H<sub>3</sub>O⁺-assisted hydrolysis of Ga(OH)<sub>2</sub>(H<sub>2</sub>O)–PH<sub>2</sub> (a cluster mimicking GaP) at the Ga–P bond in water, hydrolysis reaction, 4 additional explicit waters, etchant concentration 1 mol/L
functional: PBE0-D3(BJ)/SMD//B3LYP-D4
remark: this method missed its lab check; includes the metal's uptake of water; the metal may hold too few waters
relative Gibbs free energy of the intermediate at 25 °C (bond not yet cleaved, nothing new on the metal centre apart from water, separated reactants = 0): -3.8 kJ/mol

the aqueous cleavage of the In-Sb bond of InCl2(H2O)-SbH2 (a cluster model of InSb) by OH⁻, 3 further explicit waters, etchant at 1 mol/L, hydrolysis
functional: ωB97M-V/C-PCM//B3LYP-D4
remark: this method missed its lab check; includes the metal's uptake of water; the metal may hold too few waters
ΔG<sub>INT</sub> relative to infinitely separated reactants (bond cleaved, no new group besides water bound to the metal), 25 °C: 26.8 kJ/mol